r2SCAN on an unrelaxed geometry taken from a crystal run on gaseous Ti(C15H27Si)2 (C15H27Si has SMILES Cc1c(C)c([Si](C)(C)C(C)(C)C)[c-](C)c1C), from the crystal with space group P21/c, 2 formula units per primitive cell, an ordered model of a disordered crystal finished: energy of the S = 0 state relative to the S = 1 state = 65 kJ/mol